DFT results

GGA-PBEsol predicts that trigonal Li7Pt2 [P-31m, No. 162] has a wavenumber of the lowest-lying optical phonon at the Brillouin zone centre (negative if imaginary) of 74.81 1/cm. MACE-MPA-0 (machine-learned potential) gives cubic ScPtAgAl [F-43m, No. 216] a wavenumber of the lowest-lying optical phonon at the Brillouin zone centre (negative if imaginary) of 69.15 1/cm. rVV10 gives orthorhombic Na2H11PO8 [Pmn21, No. 31] a wavenumber of the lowest-lying optical phonon at the Brillouin zone centre (negative if imaginary) of 55.21 1/cm. EAM (force field) gives orthorhombic Fe3Co2PdNi6 [Pmm2, No. 25] a wavenumber of the lowest-lying optical phonon at the Brillouin zone centre (negative if imaginary) of 96.58 1/cm. MACE-MPA-0 (machine-learned potential) gives ZrCo2Sb2 [P-3m1] a wavenumber of the lowest-lying optical phonon at the Brillouin zone centre (negative if imaginary) of 60.37 1/cm. SevenNet-l3i5 (machine-learned potential) gives FePt8 [I4/mmm] a wavenumber of the lowest-lying optical phonon at the Brillouin zone centre (negative if imaginary) of 61.12 1/cm. GFN1-xTB (tight binding) gives monoclinic MoW6 [C2/m, No. 12] a wavenumber of the lowest-lying optical phonon at the Brillouin zone centre (negative if imaginary) of 81.10 1/cm. rVV10 predicts that triclinic C7H9NO6S [P-1, No. 2] has a wavenumber of the lowest-lying optical phonon at the Brillouin zone centre (negative if imaginary) of 50.91 1/cm. PET-OMat-S (machine-learned potential) gives Ni3Au2AgGe2 [Amm2] a wavenumber of the lowest-lying optical phonon at the Brillouin zone centre (negative if imaginary) of 34.03 1/cm. PET-MAD-S 1.6 (machine-learned potential) gives hexagonal Ca3Ag3SbP2 [P-6, No. 174] a wavenumber of the lowest-lying optical phonon at the Brillouin zone centre (negative if imaginary) of 64.69 1/cm. PET-MAD-S 1.6 (machine-learned potential) gives trigonal In2Al4PSb5 [P3m1, No. 156] a wavenumber of the lowest-lying optical phonon at the Brillouin zone centre (negative if imaginary) of 25.72 1/cm. PET-OMat-S (machine-learned potential) predicts that trigonal NbMoCN [P3m1, No. 156] has a wavenumber of the lowest-lying optical phonon at the Brillouin zone centre (negative if imaginary) of 116.8 1/cm. MACE-MPA-0+D3(BJ) (machine-learned potential) predicts that Sr3Bi2Se6 [R-3m] has a wavenumber of the lowest-lying optical phonon at the Brillouin zone centre (negative if imaginary) of 26.48 1/cm. GGA-PBEsol gives hexagonal K2Cd [P6/mmm, No. 191] a wavenumber of the lowest-lying optical phonon at the Brillouin zone centre (negative if imaginary) of -40.04 1/cm. PET-OMat-S (machine-learned potential) gives rhombohedral CdSn3S3Te [R3m, No. 160] a wavenumber of the lowest-lying optical phonon at the Brillouin zone centre (negative if imaginary) of 36.81 1/cm. SevenNet-0 (machine-learned potential) predicts that FeHf2Si2 [Immm] has a wavenumber of the lowest-lying optical phonon at the Brillouin zone centre (negative if imaginary) of 101.1 1/cm. SevenNet-l3i5 (machine-learned potential) predicts that monoclinic Ta2Fe3Ni4 [C2/m, No. 12] has a wavenumber of the lowest-lying optical phonon at the Brillouin zone centre (negative if imaginary) of 63.50 1/cm. MACE-MPA-0 (machine-learned potential) predicts that rhombohedral TiBi2AlO6 [R3, No. 146] has a wavenumber of the lowest-lying optical phonon at the Brillouin zone centre (negative if imaginary) of 72.33 1/cm. GGA-PBEsol predicts that tetragonal Fe3CoNi12 [P4/mmm, No. 123] has a wavenumber of the lowest-lying optical phonon at the Brillouin zone centre (negative if imaginary) of 91.78 1/cm. MACE-MPA-0 (machine-learned potential) gives monoclinic Ca2IrInO6 [C2/m, No. 12] a wavenumber of the lowest-lying optical phonon at the Brillouin zone centre (negative if imaginary) of 66.48 1/cm. EAM (force field) gives tetragonal FeCu2Al4 [I4/mmm, No. 139] a wavenumber of the lowest-lying optical phonon at the Brillouin zone centre (negative if imaginary) of 58.51 1/cm. PET-OMat-S (machine-learned potential) predicts that orthorhombic Ba2Pd2Al [Fdd2, No. 43] has a wavenumber of the lowest-lying optical phonon at the Brillouin zone centre (negative if imaginary) of 20.75 1/cm. GGA-PBEsol predicts that Ag2Cu2Zn [R-3m] has a wavenumber of the lowest-lying optical phonon at the Brillouin zone centre (negative if imaginary) of 50.25 1/cm. GGA-PBEsol gives cubic SrB6 (strontium hexaboride) [Pm-3m, No. 221] (-0.75% uniaxial strain parallel to [110]) a wavenumber of the lowest-lying optical phonon at the Brillouin zone centre (negative if imaginary) of 155.8 1/cm.